First-principles data

| Formula | Case | Method | Remark | EB(Co 2p3/2) (EF = 0, calibrated to one experimental line) [eV] |
|---|---|---|---|---|
| uncovered (0001) face of cobalt | Co atom (in C11H10Co2O5; bonded to 5 C, and to 2 Co of the surface) of the adsorbed product of the step CCTBA → CO* + C11H10Co2O5* (CCTBA dissociates at its Co-C bond), surface coverage 1.19 nm⁻² | RPBE ΔSCF on r2SCAN+rVV10 geometries | its lab check passed, but had no case like this; its calibration, in a metal, may not carry over; the product may have lower forms; less sure for a transition metal in a compound | 779.11 |